DFT results

Compound  Symmetry  Case  Functional  Remark  Result
β-Si3N4(0001) with 6.0 NH2 and 6.0 NH per nm²  -  band of the antisymmetric N-H stretch of NH2 bonded to Hf (the higher in wavenumber of 2 such; one mode per cell) at the reacting site before the step N-HfCl(NH2)2* + NH3 → N-Hf(NH2)3* + HCl (earlier: HfCl4 binds at N-H and loses Cl as HCl, then NH3 replaces the grafted group's Cl with NH2, releasing HCl (twice)), 1.5 nm² cell  r²SCAN+rVV10  such values missed their lab check in r2SCAN+rVV10  ω_harm 3583 cm^-1; anharmonic vibrational frequency in the Morse approximation 3423 cm^-1; harmonic frequency with H replaced by D 2639 cm^-1
4H-SiC  P63mc  Al on Si's site next to interstitial O, 4H polytype, charge +1, Cs symmetry, local vibrational mode: the 2nd highest of 4, mostly of atoms other than the defect's O and Al  PBEsol at r²SCAN's lattice  may lie within the host's longitudinal optical band  harmonic vibrational wavenumber 969 cm^-1